Y2Pt3Pd3 [Pmmm, no. 47], +3% biaxial strain parallel to (001) by DFT-r2SCAN -> lattice constant a 4.183 Å, lattice constant b 4.218 Å, lattice constant c 7.983 Å, density 12.76 g/cm³, mean distance to the nearest neighbour 2.890 Å, shortest distance from Pd to its first shell of neighbours 2.886 Å
U3O8 [Cmmm, no. 65], starting from the C222 structure by BEEF-vdW (remark: doubtful) -> density of states within about 0.4 eV of the Fermi level 0.490 states/eV per atom, spin polarisation near the Fermi level 92.06 %
LiBeP [P6_3/mmc, no. 194] by DFT-r2SCAN (remark: doubtful) -> lattice constant c 7.425 Å
CsK2InBr4 [I4/mmm, no. 139] by DFT-HSE06 -> calculated band gap 3.42 eV
RbKZnSe [F-43m, no. 216] by DFT-HSE06 -> bulk modulus 16 GPa
GeSeS [P4/mbm, no. 127] by DFT-HSE06 -> volume 20.7 Å³/atom
V2CoIn [Immm] by DFT-PBEsol -> formation energy 0.05 eV/atom
AgMn2GaTe4 [I-42m, no. 121], fixed AgCd2GaTe4 cell by DFT-HSE06 -> largest spin moment on one atom 4.509 μB